Computed values

When O adatom on Mo(321) precovered with 5.4 I atoms per nm² (supercell area of 1.11 nm²) is calculated with r²SCAN+rVV10//rev-vdW-DF2 (remark: the same calculation in rev-vdW-DF2 missed its lab check on clean surfaces), the ΔEf [H2O(g)/H2(g) reference] is -1.37 eV and the adsorption energy penalty vs. the clean surface (positive = weaker binding) is 0.58 eV.
When AlH(CH3)* on Al/Ni-terminated NiAl(110) precovered with 3.2 PF3/nm² (supercell area of 0.94 nm²) is calculated with rev-vdW-DF2 (remark: this method missed its lab check on clean surfaces), the ΔEf vs. Al(s) and CH4(g) is -0.65 eV and the adsorption energy penalty vs. the clean surface (positive = weaker binding) is -0.16 eV.
We ran hybrid DFT (HSE06) on H_i near SiO2 on polar-face 4H-SiC (model 3) (2.3 Å into the 4H-SiC from interface 2, the C face, (000-1), of 4H-SiC against SiO2, bonded to 1 C at charge +1, bonded to 3 Si at charge -1, Fermi level at the VBM of 4H-SiC, against H2 molecules) (remark: one site in one model; its depth differs with its charge; not checked against measurements) and found that its formation energy (q = -1) is 4.29 eV.
We ran rev-vdW-DF2 on CH2CHCHC(ads) on Ir(100) (remark: this method missed its lab check) and found that its ΔEf [CH4(g)/H2(g) reference] is 2.92 eV.
When O interstitial in amorphous Ga-Zn-O (Ga:Zn = 5:1) (site-averaged, EF at the CBM, relative to ½O2) is calculated with HISS (remark: a learned potential made the glass; not checked against measurements, and a related check on crystals missed), the defect formation energy, q = 0 is 1.13 eV and the defect formation energy, q = -2 is -3.11 eV.
We ran optB88-vdW//rev-vdW-DF2 on NH2NH adsorbed on Rh(211) precovered with 2.8 CH2CHCH2 per nm² (1.07 nm² cell) (remark: the same calculation in rev-vdW-DF2 missed its lab check on clean surfaces; the layer rearranges into a higher form than its reference, and a lower one may exist) and found that its ΔEf [NH3(g)/H2(g) reference] is 0.81 eV and its adsorption energy penalty vs. the clean surface (positive = weaker binding) is 0.49 eV.
We ran optB88-vdW//rev-vdW-DF2 on BH2 adsorbed on Ru(0001) precovered with 3.1 Me-amd per nm² (1.59 nm² cell, Me-amd: N,N'-dimethylacetamidinate) (remark: the same calculation in rev-vdW-DF2 missed its lab check on clean surfaces) and found that its ΔEf [BH3(g)/H2(g) reference] is -1.91 eV.
We ran DFT (r2SCAN) on interstitial O in the near-interface region of the Al2O3/Ga-terminated GaAs(001) system (2.4 Å into the GaAs from interface 2, the lower cation-terminated (001) face of GaAs against Al2O3, bonded to 1 As + 1 Ga at charge 0, bonded to 4 Ga at charge -2, Fermi level at the VBM of GaAs, against O2 molecules) (remark: one site in one model; not checked against measurements) and found that its formation energy (q = 0) is -1.59 eV.
When an O vacancy in amorphous In-Ga-Sn-Zn oxide (In:Ga:Sn:Zn = 2:1:1:2) (site-averaged, EF at the CBM, relative to ½O2) is calculated with HISS (remark: a learned potential made the glass; not checked against measurements; some of its traps are shallow in r2SCAN, and may ionise in a larger cell), the defect formation energy, q = 0 is 3.92 eV.
When oxygen vacancy near the a-Y2O3/a-SiO2 interface (d = 5.3 Å into a-Y2O3 from interface 1, 3 Y nearest neighbors, EF − EV(a-Y2O3) = 0, O2-molecule chemical potential) is calculated with HISS (remark: one site in one model; not checked against measurements), the formation energy (q = +1) is 1.93 eV and the formation energy (q = 0) is 6.61 eV.
When O* on Si-terminated Mo3Si(110) pre-covered with 14.8 Si nm⁻² (supercell area of 1.35 nm²) is calculated with rev-vdW-DF2 (remark: this method missed its lab check on clean surfaces; the surface itself rearranges; the layer has a lower arrangement that the search missed), the ΔEf [H2O(g)/H2(g) reference] is -1.64 eV and the adsorption energy penalty vs. the clean surface (positive = weaker binding) is -0.98 eV.
We ran hybrid DFT (HSE06) on arsenic vacancy near the Al2O3/In0.5Ga0.5As(110) interface (5.0 Å into the In0.5Ga0.5As from interface 1, the upper (110) face of In0.5Ga0.5As against Al2O3, at a site bonded to 2 Ga + 2 In, Fermi level at the VBM of In0.5Ga0.5As, against grey As) (remark: one site in one model; includes a wider rearrangement of the stack; not checked against measurements) and found that its formation energy (q = +1) is 2.24 eV and its formation energy (q = -1) is 3.25 eV.